Simulation summary

formula; case; functional; remark; bond dissociation energy at 0 K [eV]
TiCl2Br + Cl channel of gas-phase TiCl3Br dissociation; -; r2SCAN-D4//ωB97X-D3(BJ); not checked against measurements; 4.16
gas-phase dissociation Mo(Me-amd)2 → Mo(Me-amd) + Me-amd; Me-amd: N,N'-dimethylacetamidinato; ωB97M-V//ωB97X-D3(BJ); not checked against measurements; 4.81
the gas-phase dissociation TiCpCl → TiCl + Cp; -; PBE0-D3(BJ)//ωB97X-D3(BJ); not checked against measurements; 4.52
gas-phase dissociation WF5(OiPr) → WF5 + OiPr; -; PBE0-D3(BJ)//ωB97X-D3(BJ); not checked against measurements; 3.94
the gas-phase dissociation Y(NH2)3 → Y(NH2)2 + NH2; -; PBE0-D3(BJ)//ωB97X-D3(BJ); not checked against measurements; 4.02
POBr + O channel of gas-phase PO2Br dissociation; -; B2GP-PLYP-D3(BJ)//ωB97X-D3(BJ); not checked against measurements; 4.84
SeO + Cl channel of gas-phase SeOCl dissociation; -; ωB97M-V//ωB97X-D3(BJ); not checked against measurements; 2.29
removal of CN from gaseous CH2FCN to leave CH2F; parent molecule: fluoroacetonitrile; PBE0-D3(BJ)//ωB97X-D3(BJ); not checked against measurements; 5.05